Computed values

[r²SCAN on r²SCAN+rVV10 geometries] a free-standing (001) film of 6 cation layers cut from monoclinic (P21/c) ZrO2, 2×1 cell, bare, doped with 1 Zn for Zr and 1 O vacancy per 54 Å² cell, dopants in the second cation layer (remark: not checked against measurements): Zn incorporation energy (source: wurtzite ZnO, sink: monoclinic ZrO2) = 1.011 eV per Zn, dopant-induced shift in the vacuum-level step ΔE_vac (dopant side minus far side) = -0.11 eV